First-principles data

Within HSE06, the Σ19 (331)[1-10] symmetric tilt grain boundary in rock-salt MgO (remark: not checked against measurements) is found to have a work of separation, W_sep of 2.05 J m⁻². Within PBEsol, (20-21)[1-210] symmetric tilt grain boundary in hcp Ru (remark: not checked against measurements) is found to have a work of separation, W_sep of 5.85 J m⁻². Within RPBE, the Σ = 3 [1-10] (55-1)//(117) asymmetrical tilt boundary in NaCl-type HfN (remark: not checked against measurements; the cut leaves faces that lie above the crystal's plain ones) is found to have a work of separation, W_sep of 2.91 J m⁻². Within PBEsol, the Σ3 (111)[1-10] symmetric tilt grain boundary in diamond-cubic Si (remark: not checked against measurements) is found to have a work of separation, W_sep of 3.28 J m⁻². Within PBEsol, the Σ7 (21-30)[0001] symmetric tilt grain boundary in hcp Zr (remark: not checked against measurements; a lower structure may exist; the work of separation may be too high; may not be converged; may depend on the cell's size) is found to have a work of separation, W_sep of 3.40 J m⁻². the coincidence interface of RuAl(110) with Al-terminated α-Al2O3(0001) (domain-matched at 8:5 surface unit cells, 0° twist, Al2O3 carrying strains of 2.3% and 0.3%) was studied in r2SCAN (remark: this method missed its lab check; an idealized interface; a lower structure may exist; the conductor's atoms have changed the termination; the work of separation splits a layer arbitrarily; the interface was relaxed in a higher electronic state), where its work of separation W_sep without interfacial atom transfer equals 2.54 J m⁻². Within RPBE, the Σ59 (553)[1-10] symmetric tilt grain boundary in fcc Al (remark: not checked against measurements) is found to have a work of separation, W_sep of 1.23 J m⁻². Within RPBE, the Si-terminated fluorite CoSi2(111) / 8.2 C atoms per nm² / Si-terminated fluorite CoSi2(111) junction (listed from the bottom up, close-packed rows parallel, the two leads aligned) (remark: the same calculation in r2SCAN missed its lab check; an idealized interface) is found to have a W_sep (weakest cleavage plane) of 2.11 J m⁻². Within PBEsol, the D513 Ni2Al3(11-20) / 3 O atoms per nm² / D513 Ni2Al3(11-20) junction (listed from the bottom up, close-packed rows parallel) (remark: the same calculation in r2SCAN missed its lab check; an idealized interface) is found to have a W_sep (weakest cleavage plane) of 3.41 J m⁻². the CsCl-type NiAl(110) / O (6.9 atoms/nm²) / CsCl-type NiAl(110) stack (lower layer first, close-packed rows parallel) was studied in r2SCAN (remark: this method missed its lab check; an idealized interface; the parted faces rebuild), where its W_sep (weakest cleavage plane) equals 2.81 J m⁻². the Σ77 (645)[11-2] symmetric tilt grain boundary in bcc W was studied in RPBE (remark: not checked against measurements), where its work of separation, W_sep equals 4.45 J m⁻². Within PBEsol, the (312) twin boundary in WSi2 with the C11b structure (remark: not checked against measurements) is found to have a work of separation, W_sep of 3.18 J m⁻². the Σ89 (850)[001] symmetric tilt grain boundary in fcc Cu was studied in r2SCAN (remark: not checked against measurements), where its work of separation, W_sep equals 2.92 J m⁻². the coincidence interface of Al3Sc(111) with N-terminated wurtzite AlN(000-1) (domain-matched at 4:13 surface unit cells, 13.9° twist, AlN carrying strains of 3.2% and 3.2%) was studied in r²SCAN+rVV10 (remark: the same calculation in r2SCAN missed its lab check; an idealized interface; a lower structure may exist), where its work of separation W_sep without interfacial atom transfer equals 3.87 J m⁻². the Σ25 (430)[001] symmetric tilt grain boundary in CsCl-type IrAl was studied in PBEsol (remark: not checked against measurements; a lower structure may exist; may depend on the cell's size), where its work of separation, W_sep equals 3.22 J m⁻². Within RPBE, the Σ5 (670)/(9-20)[001] asymmetric tilt grain boundary in fcc Ir (remark: not checked against measurements) is found to have a work of separation, W_sep of 3.96 J m⁻². Within PBEsol, the (411) twin boundary in MoSi2 with the C11b structure (remark: not checked against measurements; may not be converged; the cut leaves faces that lie above the crystal's plain ones) is found to have a work of separation, W_sep of 3.88 J m⁻². the Σ = 99 (771) symmetric [1-10] tilt boundary in fcc Rh was studied in r2SCAN (remark: not checked against measurements; a lower structure may exist; may depend on the cell's size), where its work of separation, W_sep equals 4.15 J m⁻². Within PBEsol, the D022 Al3Ti(112) / 2.4 O atoms per nm² / D022 Al3Ti(112) junction (listed from the bottom up, close-packed rows parallel, the two leads aligned) (remark: the same calculation in r2SCAN missed its lab check; an idealized interface) is found to have a W_sep (weakest cleavage plane) of 2.59 J m⁻². the WC(30-32) twin GB (WC prototype) was studied in PBEsol (remark: not checked against measurements), where its work of separation, W_sep equals 4.84 J m⁻². Within HSE06, the Σ67 (337)[1-10] symmetric tilt grain boundary in diamond-cubic C (remark: not checked against measurements; a lower structure may exist) is found to have a work of separation, W_sep of 7.25 J m⁻². the Σ77 (645)[11-2] symmetric tilt grain boundary in CsCl-type RuAl was studied in r2SCAN (remark: not checked against measurements), where its work of separation, W_sep equals 4.16 J m⁻². the bcc Mo(110) / 28.5 O atoms per nm² / bcc Mo(110) junction (listed from the bottom up, close-packed rows parallel) was studied in RPBE (remark: the same calculation in r2SCAN missed its lab check; an idealized interface; the parted faces rebuild; a lower structure may exist), where its W_sep (weakest cleavage plane) equals 0.32 J m⁻². Within PBEsol, an asymmetric Σ3 (11-1)//(-1-15) tilt boundary about [1-10] in BCC Nb (remark: not checked against measurements; the work of separation may be too high) is found to have a work of separation, W_sep of 4.81 J m⁻². the C49 ZrSi2(001)/C49 ZrSi2(001) interface with 7.3 × 10¹⁴ Cl atoms/cm² (lower layer first, close-packed rows parallel) was studied in RPBE (remark: the same calculation in r2SCAN missed its lab check; an idealized interface; the parted faces rebuild; a lower structure may exist), where its W_sep (weakest cleavage plane) equals 0.18 J m⁻². Within PBEsol, the bcc Mo(110) / 7.1 Cl atoms per nm² / bcc W(110) junction (stack given from the bottom up, maximum strain 0.3%, parallel close-packed rows) (remark: the same calculation in r2SCAN missed its lab check; an idealized interface; a lower structure may exist) is found to have a W_sep (weakest cleavage plane) of 1.90 J m⁻². the Σ9 (221)[1-10] symmetric tilt grain boundary in fcc Ag was studied in r2SCAN (remark: not checked against measurements), where its work of separation, W_sep equals 1.58 J m⁻². Within PBEsol, the (114)[1-10] symmetric tilt grain boundary in θ-CuAl2 (remark: not checked against measurements) is found to have a work of separation, W_sep of 2.45 J m⁻². the Σ11 (113)[1-10] symmetric tilt grain boundary in rock-salt TaC was studied in PBEsol (remark: not checked against measurements), where its work of separation, W_sep equals 4.71 J m⁻². the (701) boundary between β-Sn grains tilted symmetrically about [010] was studied in r2SCAN (remark: not checked against measurements; r2SCAN puts another bulk phase lower; may depend on the cell's size; the boundary is a wide layer), where its work of separation, W_sep equals 0.71 J m⁻². Within r2SCAN, the (10-11) twin boundary in corundum Al2O3 (remark: not checked against measurements; a lower structure may exist; the cut leaves faces that lie above the crystal's plain ones) is found to have a work of separation, W_sep of 3.86 J m⁻². the Σ9 (221)[1-10] symmetric tilt grain boundary in diamond-cubic Ge was studied in HSE06 (remark: not checked against measurements; may not be converged), where its work of separation, W_sep equals 2.38 J m⁻².